Calculated properties

| compound | symmetry | case | method | energy of hydrolysis to HI [eV per H₂O] |
|---|---|---|---|---|
| CaCs2I4 | #139 | anion: I | r2SCAN+rVV10 | 0.35 |